First-principles data

| crystal | case | theory | remark | area share of the (101) faces [%] | area share of the (001) faces [%] | area share of the (110) faces [%] | area share of the (100) faces [%] | area share of the (112) faces [%] |
|---|---|---|---|---|---|---|---|---|
| Wulff shape of tetragonal (P42/nmc) Hf0.5Zr0.5O2 | indexed on the primitive cell, with water at a chemical potential of -1.5 eV from a free molecule's energy at 0 K, built from the faces (001), (100), (101), (110), (112) | r2SCAN+rVV10 | not checked against measurements | 56 | 5 | 14 | 7 | 17 |